DFT results

| Formula | Space group | Case | experiment | Theory | Remark | Result |
|---|---|---|---|---|---|---|
| trigonal Hf2Ta3VC6 | P3m1, No. 156 | - | - | GGA-PBEsol | - | lowest optical phonon at the zone centre (negative if imaginary) 79.80 cm⁻¹ |
| MgZnSe2 | R-3m | - | - | SevenNet-l3i5 (machine-learned potential) | - | lowest optical phonon at the zone centre (negative if imaginary) 41.76 cm⁻¹ |
| monoclinic B2PSb | C2/m, No. 12 | - | - | HSE | - | lowest optical phonon at the zone centre (negative if imaginary) -215.1 cm⁻¹ |
| monoclinic Cd3HgZn2Te6 | Cm, No. 8 | biaxially strained by +1% in the (100) plane | - | HSE | - | lowest optical phonon at the zone centre (negative if imaginary) 28.19 cm⁻¹ |
| cubic CaInLaGa | F-43m, No. 216 | - | - | PET-OMat-S (machine-learned potential) | - | lowest optical phonon at the zone centre (negative if imaginary) 87.39 cm⁻¹ |
| rhombohedral YOsH6 | R-3m, No. 166 | - | - | MACE-MPA-0 (machine-learned potential) | doubtful: it relaxed to a cell whose proportions differ from the given one's by over 8% | lowest optical phonon at the zone centre (negative if imaginary) -571.1 cm⁻¹ |
| In2AlAsSb2 | I-4m2 | +4.5% biaxial strain in the (001) plane | - | r²SCAN | - | lowest optical phonon at the zone centre (negative if imaginary) 51.69 cm⁻¹; mean lattice thermal conductivity at 300 K 13.43 W/(m K); lattice thermal conductivity across the c axis at 300 K 15.47 W/(m K); mean lattice thermal conductivity at 300 K with a single isotope of each element 13.50 W/(m K) |
| trigonal Hg3STe2 | P3m1, No. 156 | - | - | PET-OMat-S (machine-learned potential) | - | lowest optical phonon at the zone centre (negative if imaginary) 18.58 cm⁻¹ |
| cubic TiRh3 | Pm-3m, No. 221 | - | - | PET-OMAD-S (machine-learned potential) | - | lowest optical phonon at the zone centre (negative if imaginary) 169.0 cm⁻¹ |
| MgAl2O4 spinel | - | under uniaxial strain of +2% in the [110] direction, other dimensions fixed | unstrained MgAl2O4 (Fd-3m): electronic permittivity = 3 (square of refractive index); unstrained MgAl2O4 (spinel, Fd-3m): refractive index = 1.718 (at 589 nm) | r²SCAN | - | lowest optical phonon at the zone centre (negative if imaginary) 260.9 cm⁻¹; mean electronic relative permittivity 2.917; long-wavelength refractive index (mean over directions) 1.708 |
| cubic Cs3SeO4H | P-43m, No. 215 | lattice fixed to that of Cs3SO4H | - | MACE-MPA-0 (machine-learned potential) | - | lowest optical phonon at the zone centre (negative if imaginary) -29.46 cm⁻¹ |
| KY2NbO6 | C2/m | on the lattice of KLa2NbO6 | - | HSE | - | lowest optical phonon at the zone centre (negative if imaginary) -60.66 cm⁻¹ |